First-principles data

formula & method & Si 2p shift of the left atom [eV] & Si 2p shift of the right atom [eV] \\
\hline
Si dimer terminated by Cl on the left atom and H on the right at a strain of −1% & VASP (PBE, initial state) & 0.68 & -0.06 \\
NH-bridged Si dimer with H on the left atom and Br on the right at a strain of +0.5% & VASP (PBE, half hole) & 0.63 & 1.32 \\